First-principles data

AgCsCl₂, thin film exposing the (001) face, about 11 Å thick, with Au for the outermost Ag / HSE06@PBE / valence band maximum below the vacuum level: 5.9 eV
Ga₂MgTe₄ (space group I-42m), (101) face, 10.7 Å film / GGA-PBEsol / valence band maximum below the vacuum level: 5.3 eV
SnPb₃S₄ (space group P2₁/m), (010) face, 4.1 Å film / r2SCAN+rVV10 / valence band maximum below the vacuum level: 4.9 eV
SnGe₂ (space group Imma), (110) face, 4.0 Å film, hydrogen-capped / vdW-DF3-opt2 / valence band maximum below the vacuum level: 5.8 eV